Simulation summary

When Nb5Se4 (#87) (structure optimized with r2SCAN) is calculated with LAK + Boltzmann transport with a constant mean free path (remark: the same calculation in r2SCAN missed its lab check), the apparent carrier density from the size of the mean Hall coefficient at 295 K is 1.74 ×10²² cm⁻³ and the Hall mobility at 295 K per nm of mean free path is 1.72 cm²/(V s).

When SrPdIn4 (#63) (geometry optimized at the r²SCAN level, axis convention a < c < b) is calculated with r2SCAN + Boltzmann transport with a constant mean free path (remark: this method missed its lab check; the bands' parts of the mean Hall coefficient nearly cancel, so unequal scattering could change even its sign), the apparent carrier density from the size of the mean Hall coefficient at 295 K is 5.07 ×10²² cm⁻³ and the Hall mobility at 295 K per nm of mean free path is 0.726 cm²/(V s).

When LuCu2 (#74) (structure optimized with r2SCAN, axes chosen so that c > b > a) is calculated with PBEsol + Boltzmann transport with a constant mean free path (remark: the same calculation in r2SCAN missed its lab check), the apparent carrier density from the size of the mean Hall coefficient at 295 K is 15.6 ×10²² cm⁻³ and the Hall mobility at 295 K per nm of mean free path is 0.330 cm²/(V s).

We ran HSE06 + Boltzmann transport with a constant mean free path on BaZn2 (#15) (r²SCAN geometry, cell setting with c < b < a) (remark: the same calculation in r2SCAN missed its lab check; in the main functional it relaxed into a higher symmetry; the mean Hall coefficient's sign depends on the scattering that is assumed) and found that its apparent carrier density from the size of the mean Hall coefficient at 295 K is 1.27 ×10²² cm⁻³ and its Hall mobility at 295 K per nm of mean free path is 2.32 cm²/(V s).

We ran r2SCAN+SOC + Boltzmann transport with a constant mean free path on rock-salt LaSe (Fm-3m) (r2SCAN structure) (remark: the same calculation in r2SCAN missed its lab check; without dispersion, so weakly bound layers or chains may lie too far apart) and found that its apparent carrier density from the size of the mean Hall coefficient at 295 K is 2.19 ×10²² cm⁻³ and its Hall mobility at 295 K per nm of mean free path is 2.31 cm²/(V s).

When Ni3Sn-type La3Al (P63/mmc) (r2SCAN structure) is calculated with r2SCAN + Boltzmann transport with a constant mean free path (remark: this method missed its lab check), the apparent carrier density from the size of the mean Hall coefficient at 295 K is 5.34 ×10²² cm⁻³ and the Hall mobility at 295 K per nm of mean free path is 0.782 cm²/(V s).

When TlCu6S4 (#139) (structure optimized with r2SCAN) is calculated with LAK + Boltzmann transport with a constant mean free path (remark: the same calculation in r2SCAN missed its lab check; so anisotropic that a polycrystal's value can lie far from the mean), the apparent carrier density from the size of the mean Hall coefficient at 295 K is 0.770 ×10²² cm⁻³ and the Hall mobility at 295 K per nm of mean free path is 2.23 cm²/(V s).

When LuAg2 (#139) (structure optimized with r2SCAN) is calculated with r2SCAN+SOC + Boltzmann transport with a constant mean free path (remark: the same calculation in r2SCAN missed its lab check), the apparent carrier density from the size of the mean Hall coefficient at 295 K is 6.74 ×10²² cm⁻³ and the Hall mobility at 295 K per nm of mean free path is 0.573 cm²/(V s).

When La4Al5Br2 (#65) (r2SCAN cell and atomic positions, with b > a > c) is calculated with HSE06 + Boltzmann transport with a constant mean free path (remark: the same calculation in r2SCAN missed its lab check; so anisotropic that a polycrystal's value can lie far from the mean), the apparent carrier density from the size of the mean Hall coefficient at 295 K is 0.471 ×10²² cm⁻³ and the Hall mobility at 295 K per nm of mean free path is 2.47 cm²/(V s).

We ran r2SCAN + Boltzmann transport with a constant mean free path on Ti8C5 (#166) (structure optimized with r2SCAN) (remark: this method missed its lab check; the bands' parts of the mean Hall coefficient nearly cancel, so unequal scattering could change even its sign) and found that its apparent carrier density from the size of the mean Hall coefficient at 295 K is 1.77 ×10²² cm⁻³ and its Hall mobility at 295 K per nm of mean free path is 1.08 cm²/(V s).

When YNiGa4 (#63) (geometry optimized at the r²SCAN level, axis convention a < c < b) is calculated with r2SCAN + Boltzmann transport with a constant mean free path (remark: this method missed its lab check), the apparent carrier density from the size of the mean Hall coefficient at 295 K is 2.96 ×10²² cm⁻³ and the Hall mobility at 295 K per nm of mean free path is 1.31 cm²/(V s).

We ran r2SCAN + Boltzmann transport with a constant mean free path on Zr4NiP (P4/mcc) (r2SCAN structure) (remark: this method missed its lab check; the bands' parts of the mean Hall coefficient nearly cancel, so unequal scattering could change even its sign) and found that its apparent carrier density from the size of the mean Hall coefficient at 295 K is 5.86 ×10²² cm⁻³ and its Hall mobility at 295 K per nm of mean free path is 0.585 cm²/(V s).